Computed values

hydroxylated α-Al2O3(0001) surface with 15.3 bridging OH groups per nm², C atom (in C4H10AlO4; bonded to 3 H and C; one of 2 alike) of the adsorbed product of the step O-AlMe(OiPr)* + O3 → O-Al(OiPr)(OOOMe)* (earlier: AlMe2(OiPr) monomer binds at O-H and loses Me as CH4), areal coverage of 0.73 per square nanometer
functional: r2SCAN ΔSCF on r2SCAN+rVV10 geometries
remark: not checked against measurements; the product may have lower forms
core-level C 1s binding-energy shift (relative to C bonded to 3 H and C in gaseous AlMe2(OiPr)): -1.31 eV
initial-state part of the C 1s shift (relative to C bonded to 3 H and C in gaseous AlMe2(OiPr)): -0.61 eV
final-state (screening) part of the C 1s shift (relative to C bonded to 3 H and C in gaseous AlMe2(OiPr)): -0.70 eV

NO adsorbed on O-precovered Rh(111) with 9.9 O atoms per nm², surface cell area 1.01 nm²
functional: optB88-vdW//rev-vdW-DF2
remark: the same calculation in rev-vdW-DF2 missed its lab check on clean surfaces; the layer rearranges into a higher form than its reference, and a lower one may exist; the search may have missed a lower arrangement of the layer
adsorption energy (negative if bound): -1.64 eV
change in adsorption energy from the clean surface (positive if weaker): 0.96 eV

monoclinic HfO2(-111) ALD starting surface with 2.3 terminal hydroxyls and 2.3 bridging hydroxyls (OH) per nm², reaction O-Zr(NMe2)3* + H2O → O-Zr(NMe2)2(OH)* + HNMe2 (co-reactant's ligand exchange; following O-H* + Zr(NMe2)4 → O-Zr(NMe2)3* + HNMe2; the grafted Zr is bonded to two O of the surface), 1.31 nm² surface cell
functional: r2SCAN+rVV10
Bader charge of the reacting Zr atom at the transition state: 2.49 e
Bader charge of the reacting N atom at the transition state: -1.24 e
Bader charge of the reacting O atom at the transition state: -1.23 e
Bader charge of the reacting H atom at the transition state: 0.59 e

amorphous In-Ga-Zn oxide (In:Ga:Zn = 2:1:3), O atom (bonded to 2 In and 2 Zn; 2.52 Å from the defect) at an O vacancy holding one H (charge +1; as H on metal; the missing O was bonded to 4 In; nearest metals In at 2.1 Å, In at 2.2 Å, In at 2.4 Å, In at 2.7 Å and Zn at 3.0 Å)
functional: HSE06 on r2SCAN geometries
remark: such values missed their lab check; a learned potential made the glass
quadrupole coupling C_Q of ¹⁷O: -1.81 MHz

CH(ads) on NiAl(100) with Al termination
functional: r2SCAN+rVV10//rev-vdW-DF2
remark: the same calculation in rev-vdW-DF2 missed its lab check
formation energy (against CH4(g) and H2(g)): 0.72 eV

β-silicon nitride, nearest-neighbor C_Si–Ti_Si pair, total magnetic moment 1 μB for q = +1 and 0 μB for q = 0, metastable configuration at q = 0
functional: DFT (r2SCAN)
remark: such energies were too low in their lab check
vertical emission energy if radiative (electron capture at charge +1): 3.54 eV
vertical photoionization energy (hole release from charge +1): 1.45 eV

in-diffusion of O at Si/Ti-terminated C54-TiSi2(131), cell axes ordered a < b < c, 1.4 O/nm², surface → subsurface (0–2.15 Å), most stable sites
functional: rev-vdW-DF2 + harmonic transition-state theory
remark: not checked against measurements
log10 of the rate constant in s⁻¹ (200 °C): -10.3
log10 of the rate constant in s⁻¹ (300 °C): -6.2
log10 of the rate constant in s⁻¹ (400 °C): -3.4

In-Ga-Zn oxide (amorphous, 1:4:1 metal atomic ratio), Ga atom (bonded to 5 O at 1.84 to 2.23 Å), melt-quench model no. 8, without defects
functional: DFT (r2SCAN)
remark: such values missed their lab check; a learned potential made the glass
quadrupole coupling C_Q of ⁷¹Ga: -23.9 MHz
field-gradient asymmetry η: 0.77

Si(100)-(2×1), with one NH2 and one H on each dimer, and every NH2 on the same side of the row, reaction N-H* + Sn(NMe2)4 → N-Sn(NMe2)3* + HNMe2 (first ligand exchange), 1.18 nm² cell
functional: HSE06-D3(BJ)//r2SCAN+rVV10
remark: r2SCAN+rVV10 missed its lab check on barriers
activation barrier (from the adsorbed state): 0.53 eV
transition-state energy (relative to the separated reactants): -0.35 eV
reverse barrier (from the adsorbed products): 0.47 eV
overall barrier (largest rise from any state to a later one, desorption included): 0.53 eV

zinc-blende CdTe (space group F-43m), Sr on Cd's site
functional: hybrid DFT (HSE06)
only stable charge: 0.00 e

a-C:H with a hydrogen content of 36 at.% (simulation cell C96H54), reaction C=C + HBr → C(Br)-CH of one molecule with one C=C bond, at one 1.34 Å bond picked for a low transition state, with the attacked C bonded to 3 C, and the double bond's other C to 1 H and 2 C at angles of 119° and 126° to the bond, with the molecule beside it, before it reacts
functional: r2SCAN+rVV10
remark: the glass is a bond-switching model
Bader charge of the attacked C: -0.14 e
Bader charge of the double bond's other C: 0.02 e
Bader charge of the molecule's Br: -0.16 e
Bader charge of the transferred H: 0.15 e

α-cristobalite SiO2(101) with 4.9 single silanols per nm², band of the symmetric Si-C stretch of CH3 bonded to Si (mixed with the symmetric Si-O stretch of O bonded to two Si; one mode per cell) at the reacting site before the step O-SiMe3* + ZrCl4 → O-ZrCl3* + SiMe3Cl (earlier: SiMe3(NMe2) binds at O-H and loses NMe2 as HNMe2), 1.6 nm² cell
functional: DFT (PBEsol)
remark: not checked against measurements; less sure, as it couples to atoms that were held; rough, from few k-points
infrared intensity (per cell, summed over both in-plane directions): 1.7 km/mol

CO adsorbed on graphite(0001), coverage 0.77 per nm², intact
functional: rev-vdW-DF2//r2SCAN+rVV10
adsorption energy (negative if bound): -0.13 eV

O vacancy near the interface of an amorphous SiO2 layer on a MoS2 monolayer, 3.2 Å into the amorphous SiO2 from interface 1, total charge 0, reaction: Si-Si + H2O → Si-OH + H-Si
functional: RPBE
remark: one path at one site in one model; an end point may not be fully relaxed; may include a change elsewhere in the stack; not checked against measurements
reverse barrier: 2.33 eV

cuprite (cuprous oxide), nearest-neighbor Zn_Cu–H_i pair, charge state 0
functional: DFT (r2SCAN)
Bader charge of O (one atom 2.1 Å from the defect's centre): -1.14 e
Bader charge of Cu (mean over 3 atoms 2.3 Å from the defect's centre): 0.57 e
Bader charge of O (one atom 2.5 Å from the defect's centre): -1.14 e
Bader charge of O (one atom 2.9 Å from the defect's centre): -1.10 e
Bader charge of O (mean over 2 atoms 3.0 Å from the defect's centre): -1.10 e
Bader charge of Cu (mean over 4 atoms 3.2 Å from the defect's centre): 0.55 e

P42/nmc tetragonal HfO2 containing 12.5% titanium on the metal sites, epitaxial constraint: polar phase (111), biaxial strain -2%, orientation of lowest energy for this phase, 1 SQS, Hf28Ti4O64
functional: DFT (PBEsol)
remark: the same calculation in r2SCAN+rVV10 missed its lab check; the tetragonal cell is distorted, and is tetragonal only on average
energy relative to the polar Pca21 film: 8.2 meV per formula unit

Mo(110), with half a layer of O in threefold hollows (2×1), band of the C-H stretch of CH3 bonded to N (the lower in wavenumber of 2 such; one mode per cell) at the reacting site after the step SiMe3(NMe2) → SiMe3* + NMe2*, 1.1 nm² cell
functional: rev-vdW-DF2
remark: the product may have lower forms
mean length of the stretching bonds: 1.117 Å

4H-silicon carbide (space group P6_3mc, hexagonal), Re_Si, 4H phase, Si h site, +1 charge state with 2 unpaired electrons, 1×10²⁰ defects per cm³, without scattering by free carriers, at 300 K in the relaxation time approximation
functional: r2SCAN + T-matrix and Boltzmann transport
remark: this method missed its lab check on dopants that give free carriers; the defect's scattering is probably a little low; leaves out scattering by the defect's spin or reorientation
phonon frequency (below which 50% of the heat is carried): 5.8 THz
phonon mean free path (below which 50% of the heat is carried): 120 nm

AsH3 on fluorinated bixbyite Y2O3(111) (3.1 bridging F/nm²), not dissociated, surface concentration 0.52E14 cm-2
functional: r2SCAN+rVV10
remark: not checked against measurements
adsorption energy (negative if bound): -0.51 eV

pristine m-ZrO2(-111), ordered monolayer of the phosphonic acid C7H9O3P (R-PO(OH)2 → RPO3H* + H*, R = benzyl, H* on a surface anion), 4.51 molecules/nm², 2 per cell
functional: optB88-vdW on rev-vdW-DF2 geometries
remark: this kind of calculation missed its lab check; such changes were mostly too negative; a proton has passed between the heads, so the equation gives their average form
change in work function on coating (the step in the vacuum level, with no band bending): -0.83 eV

OH-terminated anatase TiO2(001) (4.7 terminal OH nm⁻²), C atom (bonded to 2 H, N and C; one of 2 alike) of intact adsorbed trimethyl(pyrrolidino)silane, areal coverage of 0.78 per square nanometer
functional: PBEsol ΔSCF on r2SCAN+rVV10 geometries
remark: its lab check passed, but had no case like this; the real surface's full reconstruction is left out; at best metastable, as a reacted form is lower
core-level C 1s binding energy (from the vacuum level of the adsorbate-free surface, calibrated to one measured line): 290.44 eV

clean Ir(111), ordered monolayer of the alkyne C20H38 (R-C≡CH → RCC* + ½ H2, R = octadecyl), 5.24 molecules/nm², 1 per cell
functional: BEEF-vdW on rev-vdW-DF2 geometries
remark: not checked against measurements; a thicker slab probably binds a little more strongly
reaction energy per molecule (from the uncoated surface and the gas, negative if favourable): -2.38 eV

clean Ge(100)-p(2×2) surface with asymmetric dimers, surface Ge atom (bonded to 3 Ge, and to Si of the adsorbate; 0.5 Å below the adsorbate-free surface's top heavy atom) beside the adsorbed product of the step SiH(NMe2)3 → SiH(NMe2)2* + NMe2*, areal coverage of 0.78 per square nanometer
functional: r2SCAN+rVV10
remark: the product may have lower forms
shortest bond length Ge-Ge: 2.45 Å
longest bond length Ge-Ge: 2.50 Å
bond length Ge-Si (to the adsorbate): 2.37 Å

H2* → 2 H* on CH3-precovered Ru(0001) (6.9 CH3/nm²), surface cell area 1.02 nm²
functional: optB88-vdW//rev-vdW-DF2
remark: the same calculation in rev-vdW-DF2 missed its lab check on clean surfaces' barriers
activation barrier from the adsorbed reactant: 0.03 eV
reverse activation barrier from the separately adsorbed products: 0.29 eV
energy of the transition state relative to the gas-phase reactant: -0.34 eV
energy of the transition state less that on the clean surface, both relative to the gas: 0.05 eV

Si vacancy near the SiO2/4H-SiC(1-100) interface, 4-fold C-coordinated site in 4H-SiC, 3.8 Å away from interface 2
functional: TASK
remark: one site in one model; a metastable level in HSE06; the same calculation in HSE06 missed its lab check
transition level above valence band of 4H-SiC (-1/-2): 1.98 eV

polar Pca2₁ HfO2 containing La on 6.25% of cation sites together with compensating O-site vacancies on 1.56% of O sites, (111) film, +3% epitaxial strain, one Hf30La2O63 SQS supercell
functional: r2SCAN+rVV10
remark: not checked against measurements
lattice constant a: 5.333 Å
lattice constant b: 5.114 Å
lattice constant c: 5.134 Å

TaN (space group P-62m), ε-phase structure, in tension along [0001], other stresses relaxed
functional: DFT (r2SCAN)
Young's modulus (at small strain): 618 GPa

the aqueous oxidation of the Si-Si bond of Si(OH)3-Si(OH)3 (a cluster model of silicon) by HO2⁻, 3 further explicit waters, etchant at 1 mol/L, multistep oxidation
functional: r2SCAN-D4/SMD//B3LYP-D4
remark: this method missed its lab check
Gibbs energy of the reactant complex relative to the separated reactants (25 °C): -24.6 kJ/mol
Gibbs energy of the first transition state relative to the separated reactants (Si-O forms and H transfer, 25 °C): -1.3 kJ/mol
Gibbs energy of the intermediate relative to the separated reactants (with the bond whole, 25 °C): -14.7 kJ/mol
Gibbs energy of the second transition state relative to the separated reactants (Si-O forms, Si-Si breaks, O-O breaks and 2 H transfers, 25 °C): -22.2 kJ/mol
Gibbs energy of the product complex relative to the separated reactants (25 °C): -620.3 kJ/mol

gaseous SeMePh, name: methyl(phenyl)selenium
functional: CCSD(T)//ωB97X-D3(BJ)
remark: not checked against measurements
vertical ionization energy: 7.86 eV
adiabatic ionization energy: 7.79 eV

AlN(10-10) surface with one terminal Al-F bond per top-layer Al and one terminal N-H bond per top-layer N, etch step *NH + HI(g) → I (on 1 Al) + *NH-H (HI splitting its H-I bond), 0.93 nm² surface cell
functional: r2SCAN+rVV10
remark: not checked against measurements
activation barrier (from the adsorbed state): 2.44 eV
transition-state energy (relative to the separated reactants): 2.01 eV
reverse barrier: 0.17 eV
overall barrier (largest rise from any state to a later one): 2.44 eV

transition state in the aqueous cleavage of the Si-N bond of Si(NH2)2(OH)-NH2 (a cluster model of silicon nitride) by water (helped by NH3), 3 further explicit waters, etchant at 1 mol/L, direct path with no adduct; at this point: Si-O forms, Si-N breaks and H transfer
functional: ωB97M-V/SMD//B3LYP-D4
Si-N Wiberg bond order (bond to the leaving group): 0.46
intrinsic atomic orbital charge on the central Si: 1.74 e
intrinsic atomic orbital charge on the leaving N: -0.77 e
Si-O Wiberg bond order (forming bond): 0.19

H loss from SiH3CH3* to give SiH2CH3* and H* on the Si-terminated (10-12) facet of NbSi2 already carrying 9.1 Cl adatoms per nm², surface cell area 1.53 nm²
functional: harmonic transition-state theory on RPBE//rev-vdW-DF2
remark: the surface itself rearranges; an adsorbed state may be short-lived; the layer has a lower arrangement that the search missed; the layer rearranges into a higher form than its reference, and a lower one may exist; the search may have missed a lower arrangement of the layer; may include a further rebuilding of the surface; the barrier may be far too high, as the top wasn't joined to the reactant; getting through the layer probably has a higher barrier; no saddle, as the path falls straight to the products; the reactant is unbound in this method, so this means little
log10 of the forward rate constant in s⁻¹ (200 °C): 1.9
log10 of the forward rate constant in s⁻¹ (300 °C): 3.4
log10 of the forward rate constant in s⁻¹ (400 °C): 4.4